BaCl2O8 (Fddd) was studied in r2SCAN, where its elastic constant (C11) equals 72.4 GPa, its elastic constant (C12) equals 25.9 GPa, its elastic constant (C13) equals 23.8 GPa, its elastic constant (C22) equals 77.5 GPa, its elastic constant (C23) equals 25.7 GPa and its elastic constant (C33) equals 63.2 GPa.
Within r²SCAN+rVV10, Ag4Cl7Hg (P-1) is found to have an elastic constant (C11) of 53.1 GPa, an elastic constant (C12) of 29.1 GPa, an elastic constant (C13) of 23.8 GPa, an elastic constant (C22) of 45.9 GPa, an elastic constant (C23) of 25.9 GPa and an elastic constant (C33) of 39.9 GPa.
La8NS3Se4 (R-3m) was studied in r²SCAN+rVV10, where its elastic constant (C11) equals 138 GPa, its elastic constant (C12) equals 45.0 GPa, its elastic constant (C13) equals 63.4 GPa, its elastic constant (C33) equals 122 GPa, its elastic constant (C44) equals 64.4 GPa and its elastic constant (C14) equals -27.1 GPa.
CsFeO2 (Fd-3m) was studied in r²SCAN+U, where its elastic constant (C11) equals 93.9 GPa, its elastic constant (C12) equals 76.3 GPa and its elastic constant (C44) equals 40.1 GPa.